a single gas-phase pair of neutral Al and Pb atoms (lowest state found, referenced to the free atoms) was studied in scalar-relativistic CCSD(T) (remark: not checked against measurements; lacks spin-orbit coupling, which matters here), where its interaction energy (1 Å apart) equals 136.4 eV, its interaction energy (1.1 Å apart) equals 87.92 eV, its interaction energy (1.2 Å apart) equals 57.82 eV, its interaction energy (1.3 Å apart) equals 38.59 eV, its interaction energy (1.4 Å apart) equals 25.95 eV and its interaction energy (1.5 Å apart) equals 17.40 eV.
Within harmonic transition-state theory on RPBE//rev-vdW-DF2, the elementary step CH2C(CH)N* + * → CHC(CH)N* + H* on CoSi2(111) with Si termination is found to have a log10 of the forward rate constant in s⁻¹ (200 °C) of 2.6, a log10 of the forward rate constant in s⁻¹ (300 °C) of 4.5, a log10 of the forward rate constant in s⁻¹ (400 °C) of 5.8 and a log10 of the backward rate constant in s⁻¹ (300 °C, per site at unit coverages) of 8.8.
Within r2SCAN on HSE06 geometries, the complex formed by an interstitial H atom and a Cl atom occupying a C lattice site (H_i–Cl_C) in 4H-silicon carbide (P63mc, #186) (4H polytype, charge +1, spin 1/2, on the quasi-cubic site of C, about C1 symmetry, nucleus: Si with 4 C at 1.88 to 1.89 Å, 4.88 Å from the atom with the most spin) is found to have a net spin on the atom (in its Voronoi cell) of 0.010 electrons.
The adsorbed product of the step Si-H* + Ru(EtCp)(dmpd) → Si-Ru(EtCp)* + Hdmpd (dmpd = 2,4-dimethylpentadienyl) on Si(100)-(2×1), with one H on each dimer atom (coverage 0.85 per nm²) was studied in r2SCAN on r2SCAN+rVV10 geometries (remark: the product may have lower forms), where its shift of the vacuum level by the adsorbate (relative to the adsorbate-free surface) equals -0.85 eV.